rutile TiO2 with 2 La for Ti and 2 F for O in 8 formula units, lowest arrangement found, stress-free, space group P1; r²SCAN+rVV10 (remark: not checked against measurements; the rutile cell is partly reconstructed); average distance from Ti to its bonded neighbors: 1.922 Å; shortest Ti bond length: 1.762 Å; Ti-site ECoN: 5.2; maximum atomic displacement of Ti relative to its ideal position: 0.80 Å; average distance from La to its bonded neighbors: 2.366 Å; shortest La bond length: 2.287 Å
ruthenium at the Σ7 (321)[1̄11] symmetric tilt grain boundary in body-centered cubic molybdenum, Γ = 1/0.93 atoms/nm²; DFT-PBEsol (remark: the same calculation in r2SCAN missed its lab check); solute segregation energy to the lowest-energy site from a substitutional site in bulk Mo (negative if bound): -0.93 eV
dissociation of an isolated MnOF₂ molecule into MnOF and F⁻ upon capture of a free electron; PBE0-D3(BJ)//ωB97X-D3(BJ) (remark: not checked against measurements; the double hybrid and the other functionals disagree); Eth (thermochemical, 0 K): 0.78 eV
gas-phase dissociation ZnMe(vinyl)⁺ → ZnMe + C2H3⁺; ωB97M-V//ωB97X-D3(BJ) (remark: not checked against measurements); dissociation energy at 0 K: 3.00 eV